Computed values

CaNi3Si2 (space group P6/mmm), +2% biaxial strain in the (10-10) plane / OFR2 / density of states within about 0.2 eV of the Fermi level: 0.630 states/eV per atom
Ag8Ga (space group I4/mmm, no. 139) / PET-OMat-S (machine-learned potential) / bulk modulus: 84 GPa
CrFeB4 (space group P6/mmm) / HSEsol (remark: doubtful: it relaxed to a cell whose proportions differ from the given one's by over 8%) / calculated band gap: 0.00 eV
SnGeAs2 (space group I-42d, no. 122) / WC / density of states within about 0.2 eV of the Fermi level: 0.281 states/eV per atom
PtCoCu6 (space group P4/mmm, no. 123) / EAM (force field) / volume: 11.7 Å³ per atom
antifluorite Rb2O (space group Fm-3m) / SevenNet-0 (machine-learned potential) / elastic constant C11: 57.67 GPa / elastic constant C12: -0.98 GPa / elastic constant C44: -4.06 GPa
MnNbO3 (space group R-3c, no. 167) / LDA (remark: doubtful: it includes the strain energy of another functional's geometry) / formation energy: -2.21 eV per atom
MnRh3Ga2 (space group P-3m1, no. 164), parallel spins / rev-vdW-DF2 / net magnetic moment: 0.73 μB per atom